Computed values

Crystal & Symmetry & Case & Method & Remark & Result \\
\hline
ordered Ba0.5Ca0.5HfO3 & Fm-3m & - & GGA-PBEsol & doubtful & hole mass (harmonic mean over directions) 1.220 m_e \\
K2Cu3Br5 & C2/m & - & WC & doubtful & hole mass (harmonic mean over directions) 1.898 m_e \\
bromide of Millon's base (Hg2NBr) & P63/mmc & - & GGA-PBEsol & - & hole mass (harmonic mean over directions) 0.741 m_e \\
ZnMn2TiO6 & R3 & - & GGA-PBEsol & - & hole mass (harmonic mean over directions) 1.165 m_e; largest spin moment on one atom 3.759 μB \\
Fe2As2N3Br3 & P1 & - & r²SCAN & doubtful & hole mass (harmonic mean over directions) 0.964 m_e \\
C10H10Cl2HgN6O2 & P-1 & at 4.5 GPa & rVV10 & - & hole mass (harmonic mean over directions) 1.525 m_e \\
TlHBr2 & I4/mcm & +3% shear strain between [110] and [001] & GLLB-SC & - & hole mass (harmonic mean over directions) 0.710 m_e \\
BaAl2ZrO6 & P21/c & +2.4% biaxial strain in the (001) plane & GGA-PBEsol & doubtful & hole mass (harmonic mean over directions) 1.654 m_e \\
Mg2NiO3 & P-3m1 & - & r²SCAN & - & hole mass (harmonic mean over directions) 4.589 m_e; largest spin moment on one atom 1.620 μB \\
Ag3InP2O8 & C2/m & +3% biaxial strain in the (001) plane & GGA-PBEsol & doubtful & hole mass (harmonic mean over directions) 4.068 m_e \\
ordered PbMg3Se2Te1.5S0.5 & Fmm2 & -3% biaxial strain in the (001) plane, other dimensions held & r²SCAN & - & hole mass (harmonic mean over directions) 1.736 m_e; energy relative to the unstrained cell 15.15 meV/atom; mean in-plane stress, positive in tension -2.724 GPa \\
C6H8O4 & P1 & +2.4% biaxial strain in the (010) plane & rVV10 & doubtful & hole mass (harmonic mean over directions) 4.529 m_e \\
C2H12Ga2N2 & P21/c & at 2 GPa & rVV10 & doubtful & hole mass (harmonic mean over directions) 2.200 m_e \\
C4H8N3O4P & P1 & - & rVV10 & doubtful & hole mass (harmonic mean over directions) 5.474 m_e \\
orthorhombic barium disilicide & Pnma & +1.5% biaxial strain in the (010) plane & GGA-PBEsol & - & hole mass (harmonic mean over directions) 0.473 m_e; energy relative to the unstrained cell 2.344 meV/atom; mean in-plane stress, positive in tension 0.873 GPa \\
C12H4F4Cl2O2 & P-1 & - & rVV10 & - & hole mass (harmonic mean over directions) 2.248 m_e \\
ordered Cu3VS2Te0.5Se1.5 & Cm & - & GGA-PBEsol & - & hole mass (harmonic mean over directions) 0.523 m_e \\
scandium(III) sulfide (Sc2S3) & Fddd & - & r2SCAN+D3(BJ) & - & hole mass (harmonic mean over directions) 0.468 m_e \\
Li2SrGeSe4 & I-42m & at 0.5 GPa & r²SCAN & - & hole mass (harmonic mean over directions) 0.649 m_e; median energy of the optical transitions 5.932 eV \\
CaOF & C2/m & - & mBEEF & doubtful & hole mass (harmonic mean over directions) 7.675 m_e \\
CaPb2O5 & C2/c & - & mBJ & doubtful & hole mass (harmonic mean over directions) 1.807 m_e \\
As4N6O & Pnnm & - & r2SCAN+D4 & doubtful & hole mass (harmonic mean over directions) 3.992 m_e \\
ordered Mg0.25Zn0.75Te & P3m1 & - & r2SCAN+D4 & - & hole mass (harmonic mean over directions) 0.310 m_e \\
C16H10ZnN4S4 & C2 & -1% biaxial strain in the (010) plane & rVV10 & - & hole mass (harmonic mean over directions) 4.331 m_e; energy relative to the unstrained cell 0.098 meV/atom; mean in-plane stress, positive in tension -0.146 GPa \\
MgBe3Se4 & P-43m & +1.5% biaxial strain in the (001) plane & GGA-PBEsol & - & hole mass (harmonic mean over directions) 0.461 m_e; energy relative to the unstrained cell 2.560 meV/atom; mean in-plane stress, positive in tension 1.446 GPa \\
Ba5Hf4O13 & I4/mmm & +2% uniaxial strain along [001] & GGA-PBEsol & - & hole mass (harmonic mean over directions) 1.557 m_e; energy relative to the unstrained cell 4.013 meV/atom; uniaxial stress, positive in tension 4.406 GPa \\
Mg2AlSbN4 & Pmn21 & -1.5% uniaxial strain along [001] & r²SCAN & - & hole mass (harmonic mean over directions) 1.482 m_e; energy relative to the unstrained cell 1.942 meV/atom; uniaxial stress, positive in tension -3.122 GPa \\
Ba2PbZr3O9 & C2 & +3.6% biaxial strain in the (100) plane & GGA-PBEsol & - & hole mass (harmonic mean over directions) 1.175 m_e; energy relative to the unstrained cell 28.31 meV/atom; mean in-plane stress, positive in tension 8.255 GPa \\
BaGe3Te4 & Pm & - & r²SCAN & - & hole mass (harmonic mean over directions) 0.357 m_e \\
C14H12N2O4 & P-1 & - & GLLB-SC & doubtful & hole mass (harmonic mean over directions) 4.598 m_e \\
KAgO2 & Pmmm & - & SCAN & - & hole mass (harmonic mean over directions) 1.673 m_e \\
Tl3SeO4F & I4/mcm & - & GGA-PBEsol & - & hole mass (harmonic mean over directions) 0.845 m_e \\